Calculated properties

Formula & Symmetry & System & Method & Near-Fermi-level density of states (DOS, window half-width ≈ 0.4 eV) [states/eV per atom] \\
\hline
Ti5Se4 & I4/m & - & optB88-vdW & 0.804 \\
HfZr2Se3Te3 & P3m1 & neutral tellurium vacancy (site 2 of 3), 36-atom simulation cell & rVV10 & 0.374 \\